Computed values

- bare GaN(10-10), ordered monolayer of the phosphonic acid C8H19O3P (R-PO(OH)2 → RPO3H* + H*, R = octyl, H* on a surface anion), 2.43 molecules per nm², 2 per cell: r2SCAN+rVV10 on rev-vdW-DF2 geometries (remark: not checked against measurements; protons moved, so the layer isn't quite the equation's product) grafting energy per molecule from the vapour onto the ungrafted surface (favourable when negative) -6.02 eV
- bare (111)-oriented aluminum surface, ordered monolayer of the carboxylic acid C9H18O2 (R-COOH → RCOO* + ½ H2, R = octyl), 4.15 molecules per nm², 2 per cell: rev-vdW-DF2 (remark: not checked against measurements; a thicker slab binds a little more weakly) grafting energy per molecule from the vapour onto the ungrafted surface (favourable when negative) -2.38 eV, ΔE_rxn per unit area (vs uncoated surface + gas, negative if exothermic) -9.9 eV/nm²
- clean β-Mo2N(001) slab, ordered monolayer of the thiol C12H26S (R-SH → RS* + ½ H2, R = dodecyl), 5.54 molecules per nm², 1 per cell: rev-vdW-DF2 (remark: not checked against measurements; r2SCAN+rVV10's magnetism here may be an artefact; the uncoated surface has a lower, rebuilt form) grafting energy per molecule from the vapour onto the ungrafted surface (favourable when negative) -2.92 eV, ΔE_rxn per unit area (vs uncoated surface + gas, negative if exothermic) -16.2 eV/nm²
- unfunctionalized TiN(100), ordered monolayer of the thiol C12H23F3S (R-SH → RS* + ½ H2, R = 12,12,12-trifluorododecyl), 4.48 molecules per nm², 2 per cell: rev-vdW-DF2 (remark: not checked against measurements) grafting energy per molecule from the vapour onto the ungrafted surface (favourable when negative) -2.13 eV, ΔE_rxn per unit area (vs uncoated surface + gas, negative if exothermic) -9.5 eV/nm², work function of the bare surface 3.19 eV
- bare (111)-oriented rhodium surface, ordered monolayer of the carboxylic acid C7H5F9O2 (R-COOH → RCOO* + ½ H2, R = 1H,1H,2H,2H-perfluorohexyl), 2.68 molecules per nm², 1 per cell: rev-vdW-DF2 (remark: not checked against measurements) grafting energy per molecule from the vapour onto the ungrafted surface (favourable when negative) -1.25 eV, ΔE_rxn per unit area (vs uncoated surface + gas, negative if exothermic) -3.3 eV/nm², work function of the bare surface 5.46 eV
- adsorbate-free W2N(001) (tetragonal, β-Mo2N prototype), ordered monolayer of the thiol C6H6S (R-SH → RS* + ½ H2, R = phenyl), 3.64 molecules per nm², 2 per cell: rev-vdW-DF2 (remark: not checked against measurements; the uncoated surface has a lower, rebuilt form; a ring has leant over, and binds through its carbons) grafting energy per molecule from the vapour onto the ungrafted surface (favourable when negative) -2.72 eV, ΔE_rxn per unit area (vs uncoated surface + gas, negative if exothermic) -9.9 eV/nm²
- bare Nb(110), ordered monolayer of the amine C12H27N (R-NH2 → RNH2*, R = dodecyl), 3.72 molecules per nm², 2 per cell: r2SCAN+rVV10 on rev-vdW-DF2 geometries (remark: not checked against measurements) grafting energy per molecule from the vapour onto the ungrafted surface (favourable when negative) -1.99 eV, work function of the bare surface 4.66 eV
- bare (111)-oriented nickel surface, ordered monolayer of C6H6O (R-OH → RO* + ½ H2, R = phenyl), 3.21 molecules per nm², 1 per cell: optB88-vdW on rev-vdW-DF2 geometries (remark: not checked against measurements) grafting energy per molecule from the vapour onto the ungrafted surface (favourable when negative) -0.84 eV
- bare (111)-oriented silver surface, ordered monolayer of the sulfonic acid C4H10O3S (R-SO3H → RSO3* + ½ H2, R = butyl), 3.47 molecules per nm², 1 per cell: BEEF-vdW on rev-vdW-DF2 geometries (remark: not checked against measurements) grafting energy per molecule from the vapour onto the ungrafted surface (favourable when negative) -0.62 eV, work function of the bare surface 4.68 eV
- unfunctionalized MgO(100), ordered monolayer of the sulfonic acid C18H38O3S (R-SO3H → RSO3* + H*, R = octadecyl, H* on a surface anion), 3.79 molecules per nm², 1 per cell: BEEF-vdW on rev-vdW-DF2 geometries (remark: not checked against measurements) grafting energy per molecule from the vapour onto the ungrafted surface (favourable when negative) -2.54 eV
- bare (110)-oriented copper surface, ordered monolayer of the amine C10H6F17N (R-NH2 → RNH2*, R = 1H,1H,2H,2H-perfluorodecyl), 3.19 molecules per nm², 2 per cell: BEEF-vdW on rev-vdW-DF2 geometries (remark: not checked against measurements; a thicker slab binds a little more weakly) grafting energy per molecule from the vapour onto the ungrafted surface (favourable when negative) -1.38 eV
- clean rutile TiO2 (110) surface, ordered monolayer of the carboxylic acid C12H24O3 (R-COOH → RCOO* + H*, R = 11-hydroxyundecyl, H* on a surface anion), 2.61 molecules per nm², 1 per cell: rev-vdW-DF2 (remark: not checked against measurements; sensitive to the slab's thickness) grafting energy per molecule from the vapour onto the ungrafted surface (favourable when negative) -2.57 eV, ΔE_rxn per unit area (vs uncoated surface + gas, negative if exothermic) -6.7 eV/nm²
- unmodified HfO2(001) in the monoclinic phase, ordered monolayer of the carboxylic acid C13H23F3O2 (R-COOH → RCOO* + H*, R = 12,12,12-trifluorododecyl, H* on a surface anion), 2.53 molecules per nm², 2 per cell: r2SCAN+rVV10 on rev-vdW-DF2 geometries (remark: not checked against measurements; the surface may rebuild to a lower form; includes a rearrangement of the surface) grafting energy per molecule from the vapour onto the ungrafted surface (favourable when negative) -3.82 eV
- bare wurtzite ZnO(10-10), ordered monolayer of the carboxylic acid C8H8O2 (R-COOH → RCOO* + H*, R = benzyl, H* on a surface anion), 3.98 molecules per nm², 2 per cell: rev-vdW-DF2 (remark: not checked against measurements) grafting energy per molecule from the vapour onto the ungrafted surface (favourable when negative) -2.47 eV, ΔE_rxn per unit area (vs uncoated surface + gas, negative if exothermic) -9.8 eV/nm²
- unfunctionalized AlN(10-10), ordered monolayer of the amine C8H19N (R-NH2 → RNH2*, R = octyl), 4.32 molecules per nm², 2 per cell: BEEF-vdW on rev-vdW-DF2 geometries (remark: not checked against measurements; protons moved, so the layer isn't quite the equation's product) grafting energy per molecule from the vapour onto the ungrafted surface (favourable when negative) -2.70 eV
- bare (111)-oriented iridium surface, ordered monolayer of the thiol C11H25NS (R-SH → RS* + ½ H2, R = 11-aminoundecyl), 4.49 molecules per nm², 2 per cell: rev-vdW-DF2 (remark: not checked against measurements; a thicker slab probably binds a little more strongly) grafting energy per molecule from the vapour onto the ungrafted surface (favourable when negative) -2.72 eV, ΔE_rxn per unit area (vs uncoated surface + gas, negative if exothermic) -12.2 eV/nm²